| Crystal | Symmetry | Case | Theory | Result |
|---|---|---|---|---|
| CrTaC2 | P4/mmm, no. 123 | (110) surface, 4.3 Å thick film | DFT-LDA | density of states within about 0.2 eV of the Fermi level 0.704 states/eV per atom |
| BaZn2 | Imma, no. 74 | (110) surface, 8.4 Å thick film | DFT (r2SCAN) | density of states within about 0.2 eV of the Fermi level 0.713 states/eV per atom |
| La3Pt2Si4 | C2/m, no. 12 | - | r²SCAN+SOC | formation energy -1.13 eV/atom |
| YScTa2O8 | P2, no. 3 | - | CAM-B3LYP | onset of strong absorption (10 per μm) 9.199 eV; reflectance at 589 nm 9.172 %; refractive index at 589 nm 1.869; extinction coefficient at 589 nm 0.000; refractive index at 193 nm 2.060; extinction coefficient at 193 nm 0.000 |
| Sc2HfRu3 | P-3m1, no. 164 | - | DFT (PBEsol) | density of states within about 0.4 eV of the Fermi level 0.677 states/eV per atom |
| Hf3ZrFe4 | P4/mmm, no. 123 | (110) surface, 4.4 Å thick film | DFT (PBEsol) | work function 3.93 eV |
| K2IrO4 | C2/m, no. 12 | (001) surface, 5.8 Å thick film | DFT (PBEsol) | net magnetic moment 0.14 μB/atom |
| SrAl | P6_3/mmc, no. 194 | (10-10) surface, 7.7 Å thick film | DFT (r2SCAN) | density of states within about 0.2 eV of the Fermi level 1.099 states/eV per atom |